gas-phase silyl group transfer between ZrCl4 and SiH2Cl2 producing Zr(SiHCl2)Cl3 and HCl by transition-state theory with Eckart tunneling on CCSD(T)//ωB97X-D3(BJ) (remark: not checked against measurements; its basis overbinds saddles with such heavy atoms, so the barrier is probably too low) -> log₁₀ of the second-order rate constant (cm³ molecule⁻¹ s⁻¹) in the infinite-pressure limit at 100 °C -41.6, log₁₀ of the second-order rate constant (cm³ molecule⁻¹ s⁻¹) in the infinite-pressure limit at 200 °C -35.8, log₁₀ of the second-order rate constant (cm³ molecule⁻¹ s⁻¹) in the infinite-pressure limit at 300 °C -32.0, log₁₀ of the second-order rate constant (cm³ molecule⁻¹ s⁻¹) in the infinite-pressure limit at 400 °C -29.3
the gas-phase reaction HN(CH3)2 + Si(OCH3)(OSiH3)3 → Si(OH)(OSiH3)3 + N(CH3)3, second reactant: a molecular model of a methoxy group; surface modeled: silica by transition-state theory with Eckart tunneling on PBE0-D3(BJ)//ωB97X-D3(BJ) (remark: not checked against measurements) -> log₁₀ of the second-order rate constant (cm³ molecule⁻¹ s⁻¹) in the infinite-pressure limit at 100 °C -50.3, log₁₀ of the second-order rate constant (cm³ molecule⁻¹ s⁻¹) in the infinite-pressure limit at 200 °C -42.9, log₁₀ of the second-order rate constant (cm³ molecule⁻¹ s⁻¹) in the infinite-pressure limit at 300 °C -38.0, log₁₀ of the second-order rate constant (cm³ molecule⁻¹ s⁻¹) in the infinite-pressure limit at 400 °C -34.6
vapor-phase ligand metathesis of SiH3N(CH3)2 with SiCl4 giving SiH2ClN(CH3)2 and SiHCl3 by transition-state theory with Eckart tunneling on PBE0-D3(BJ)//ωB97X-D3(BJ) (remark: not checked against measurements) -> log₁₀ of the second-order rate constant (cm³ molecule⁻¹ s⁻¹) in the infinite-pressure limit at 100 °C -32.7, log₁₀ of the second-order rate constant (cm³ molecule⁻¹ s⁻¹) in the infinite-pressure limit at 200 °C -29.0, log₁₀ of the second-order rate constant (cm³ molecule⁻¹ s⁻¹) in the infinite-pressure limit at 300 °C -26.6, log₁₀ of the second-order rate constant (cm³ molecule⁻¹ s⁻¹) in the infinite-pressure limit at 400 °C -24.9
SiH(CH3)3 + HCl → SiCl(CH3)3 + H2 (gas-phase protonolysis) by transition-state theory with Eckart tunneling on PBE0-D3(BJ)//ωB97X-D3(BJ) (remark: the same calculation in ωB97M-V missed its lab check on rates) -> log₁₀ of the second-order rate constant (cm³ molecule⁻¹ s⁻¹) in the infinite-pressure limit at 100 °C -29.1, log₁₀ of the second-order rate constant (cm³ molecule⁻¹ s⁻¹) in the infinite-pressure limit at 200 °C -25.7, log₁₀ of the second-order rate constant (cm³ molecule⁻¹ s⁻¹) in the infinite-pressure limit at 300 °C -23.4, log₁₀ of the second-order rate constant (cm³ molecule⁻¹ s⁻¹) in the infinite-pressure limit at 400 °C -21.8
gas-phase reaction Mo(MeCp)(CO)(NO) + Si(NH2)4 → MoH(NHSi(NH2)3)(MeCp)(CO)(NO), second reactant: a molecular model of an amino group; surface modeled: silicon nitride by transition-state theory with Eckart tunneling on PBE0-D3(BJ)//ωB97X-D3(BJ) (remark: not checked against measurements; the pair may be trapped as a complex) -> log₁₀ of the second-order rate constant (cm³ molecule⁻¹ s⁻¹) in the infinite-pressure limit at 100 °C -12.9, log₁₀ of the second-order rate constant (cm³ molecule⁻¹ s⁻¹) in the infinite-pressure limit at 200 °C -13.4, log₁₀ of the second-order rate constant (cm³ molecule⁻¹ s⁻¹) in the infinite-pressure limit at 300 °C -13.7, log₁₀ of the second-order rate constant (cm³ molecule⁻¹ s⁻¹) in the infinite-pressure limit at 400 °C -13.9
gas-phase reaction HCl + cyclo[OSiH2OSiH2OSiH2] → HOSiH2OSiH2OSiH2Cl, second reactant: a molecular model of a siloxane ring of three Si; surface modeled: silica by transition-state theory with Eckart tunneling on CCSD(T)//ωB97X-D3(BJ) (remark: not checked against measurements; part of the path wasn't followed, so the barrier may be higher) -> log₁₀ of the second-order rate constant (cm³ molecule⁻¹ s⁻¹) in the infinite-pressure limit at 100 °C -25.9, log₁₀ of the second-order rate constant (cm³ molecule⁻¹ s⁻¹) in the infinite-pressure limit at 200 °C -23.1, log₁₀ of the second-order rate constant (cm³ molecule⁻¹ s⁻¹) in the infinite-pressure limit at 300 °C -21.2, log₁₀ of the second-order rate constant (cm³ molecule⁻¹ s⁻¹) in the infinite-pressure limit at 400 °C -19.9
oxidative addition reaction [Rh(cod)(acac)] + SiH2Cl2 → [RhH(SiHCl2)(cod)(acac)] in the gas phase, acac: acetylacetonate, cod: 1,5-cyclooctadiene by transition-state theory with Eckart tunneling on r2SCAN-D4//ωB97X-D3(BJ) (remark: the same calculation in ωB97M-V missed its lab check on rates; may be far slower at low pressure) -> log₁₀ of the second-order rate constant (cm³ molecule⁻¹ s⁻¹) in the infinite-pressure limit at 100 °C -16.4, log₁₀ of the second-order rate constant (cm³ molecule⁻¹ s⁻¹) in the infinite-pressure limit at 200 °C -16.3, log₁₀ of the second-order rate constant (cm³ molecule⁻¹ s⁻¹) in the infinite-pressure limit at 300 °C -16.2, log₁₀ of the second-order rate constant (cm³ molecule⁻¹ s⁻¹) in the infinite-pressure limit at 400 °C -16.2
the gas-phase oxidative addition RhCl(PF3)2 + CH3OH → RhH(CH3O)Cl(PF3)2 by transition-state theory with Eckart tunneling on ωB97M-V//ωB97X-D3(BJ) (remark: this method missed its lab check on rates; may be far slower at low pressure) -> log₁₀ of the second-order rate constant (cm³ molecule⁻¹ s⁻¹) in the infinite-pressure limit at 100 °C -25.2, log₁₀ of the second-order rate constant (cm³ molecule⁻¹ s⁻¹) in the infinite-pressure limit at 200 °C -23.0, log₁₀ of the second-order rate constant (cm³ molecule⁻¹ s⁻¹) in the infinite-pressure limit at 300 °C -21.5, log₁₀ of the second-order rate constant (cm³ molecule⁻¹ s⁻¹) in the infinite-pressure limit at 400 °C -20.4
gas-phase ligand exchange Ir(acac)(cod) + SiH2Cl2 → Ir(cod)Cl + SiH2ClOC(CH3)(CHC(CH3)(O)), acac: acetylacetonate, cod: 1,5-cyclooctadiene by transition-state theory with Eckart tunneling on r2SCAN-D4//ωB97X-D3(BJ) (remark: not checked against measurements) -> log₁₀ of the second-order rate constant (cm³ molecule⁻¹ s⁻¹) in the infinite-pressure limit at 100 °C -25.1, log₁₀ of the second-order rate constant (cm³ molecule⁻¹ s⁻¹) in the infinite-pressure limit at 200 °C -23.2, log₁₀ of the second-order rate constant (cm³ molecule⁻¹ s⁻¹) in the infinite-pressure limit at 300 °C -21.9, log₁₀ of the second-order rate constant (cm³ molecule⁻¹ s⁻¹) in the infinite-pressure limit at 400 °C -20.9
gas-phase reaction MoH2Cp2 + Si(O)(OSiH3)2 → MoH(OSiH(OSiH3)2)Cp2, second reactant: a molecular model of a silanone, which is an Si=O; surface modeled: silica by transition-state theory with Eckart tunneling on PBE0-D3(BJ)//ωB97X-D3(BJ) (remark: not checked against measurements; overstated, as the saddle lies below the reactants) -> log₁₀ of the second-order rate constant (cm³ molecule⁻¹ s⁻¹) in the infinite-pressure limit at 100 °C -11.5, log₁₀ of the second-order rate constant (cm³ molecule⁻¹ s⁻¹) in the infinite-pressure limit at 200 °C -12.5, log₁₀ of the second-order rate constant (cm³ molecule⁻¹ s⁻¹) in the infinite-pressure limit at 300 °C -13.1, log₁₀ of the second-order rate constant (cm³ molecule⁻¹ s⁻¹) in the infinite-pressure limit at 400 °C -13.5
vapor-phase ligand metathesis of Zn(CH3)2 with SiH2Cl2 giving Zn(CH3)Cl and SiH2ClCH3 by transition-state theory with Eckart tunneling on ωB97M-V//ωB97X-D3(BJ) (remark: not checked against measurements) -> log₁₀ of the second-order rate constant (cm³ molecule⁻¹ s⁻¹) in the infinite-pressure limit at 100 °C -28.3, log₁₀ of the second-order rate constant (cm³ molecule⁻¹ s⁻¹) in the infinite-pressure limit at 200 °C -25.3, log₁₀ of the second-order rate constant (cm³ molecule⁻¹ s⁻¹) in the infinite-pressure limit at 300 °C -23.4, log₁₀ of the second-order rate constant (cm³ molecule⁻¹ s⁻¹) in the infinite-pressure limit at 400 °C -22.0
gas-phase abstraction Ir(MeCp)(chd) + NH2 → Ir(cyclo[CH2CHCHCHCHCH])(MeCp) + NH3, chd: 1,3-cyclohexadiene by transition-state theory with Eckart tunneling on PBE0-D3(BJ)//ωB97X-D3(BJ) (remark: not checked against measurements) -> log₁₀ of the second-order rate constant (cm³ molecule⁻¹ s⁻¹) in the infinite-pressure limit at 100 °C -14.0, log₁₀ of the second-order rate constant (cm³ molecule⁻¹ s⁻¹) in the infinite-pressure limit at 200 °C -13.9, log₁₀ of the second-order rate constant (cm³ molecule⁻¹ s⁻¹) in the infinite-pressure limit at 300 °C -13.8, log₁₀ of the second-order rate constant (cm³ molecule⁻¹ s⁻¹) in the infinite-pressure limit at 400 °C -13.7
the gas-phase reaction SiCl3(CH2CH2CH3) + Si(OH)(NH2)3 → Si(NH2)3(OSiCl2(CH2CH2CH3)) + HCl, second reactant: a molecular model of a silanol on nitride; surface modeled: silicon nitride by transition-state theory with Eckart tunneling on r2SCAN-D4//ωB97X-D3(BJ) (remark: not checked against measurements; part of the path wasn't followed, so the barrier may be higher) -> log₁₀ of the second-order rate constant (cm³ molecule⁻¹ s⁻¹) in the infinite-pressure limit at 100 °C -21.4, log₁₀ of the second-order rate constant (cm³ molecule⁻¹ s⁻¹) in the infinite-pressure limit at 200 °C -20.4, log₁₀ of the second-order rate constant (cm³ molecule⁻¹ s⁻¹) in the infinite-pressure limit at 300 °C -19.7, log₁₀ of the second-order rate constant (cm³ molecule⁻¹ s⁻¹) in the infinite-pressure limit at 400 °C -19.2
WCl5 + HI → WCl4I + HCl (gas-phase protonolysis) by transition-state theory with Eckart tunneling on r2SCAN-D4//ωB97X-D3(BJ) (remark: the same calculation in ωB97M-V missed its lab check on rates; strong spin-orbit coupling is left out) -> log₁₀ of the second-order rate constant (cm³ molecule⁻¹ s⁻¹) in the infinite-pressure limit at 100 °C -14.5, log₁₀ of the second-order rate constant (cm³ molecule⁻¹ s⁻¹) in the infinite-pressure limit at 200 °C -14.2, log₁₀ of the second-order rate constant (cm³ molecule⁻¹ s⁻¹) in the infinite-pressure limit at 300 °C -14.0, log₁₀ of the second-order rate constant (cm³ molecule⁻¹ s⁻¹) in the infinite-pressure limit at 400 °C -13.8
CuI + SiH3 → Cu + SiH3I abstraction channel in the gas phase by transition-state theory with Eckart tunneling on r2SCAN-D4//ωB97X-D3(BJ) (remark: not checked against measurements; overstated, as the saddle lies below the reactants) -> log₁₀ of the second-order rate constant (cm³ molecule⁻¹ s⁻¹) in the infinite-pressure limit at 100 °C -9.4, log₁₀ of the second-order rate constant (cm³ molecule⁻¹ s⁻¹) in the infinite-pressure limit at 200 °C -9.4, log₁₀ of the second-order rate constant (cm³ molecule⁻¹ s⁻¹) in the infinite-pressure limit at 300 °C -9.4, log₁₀ of the second-order rate constant (cm³ molecule⁻¹ s⁻¹) in the infinite-pressure limit at 400 °C -9.5
oxidative addition step Ir(acac)(CO)2 (g) + SiH2Cl2 (g) → Ir(SiH2Cl)(acac)Cl(CO)2 (g), acac: acetylacetonate by transition-state theory with Eckart tunneling on PBE0-D3(BJ)//ωB97X-D3(BJ) (remark: the same calculation in ωB97M-V missed its lab check on rates; part of the path wasn't followed, so the barrier may be higher; may be far slower at low pressure) -> log₁₀ of the second-order rate constant (cm³ molecule⁻¹ s⁻¹) in the infinite-pressure limit at 100 °C -26.4, log₁₀ of the second-order rate constant (cm³ molecule⁻¹ s⁻¹) in the infinite-pressure limit at 200 °C -24.1, log₁₀ of the second-order rate constant (cm³ molecule⁻¹ s⁻¹) in the infinite-pressure limit at 300 °C -22.5, log₁₀ of the second-order rate constant (cm³ molecule⁻¹ s⁻¹) in the infinite-pressure limit at 400 °C -21.4